Calculated properties

With HSE06, we obtain for interstitial hydrogen next to a scandium-on-zirconium substitution (Hᵢ–Sc_{Zr}) in monoclinic ZrO₂ [P2₁/c, #14] (charge +1, spin 1/2, about C1 symmetry, nucleus: Zr with 7 O at 2.02 to 2.29 Å, 2.18 Å from the atom with the most spin) (remark: a lower, rearranged state exists; the isotropic part is numerically unsure by about 3 MHz; the isotropic part lacks core polarization) an isotropic component of the ⁹¹Zr hyperfine tensor of 11.5 MHz.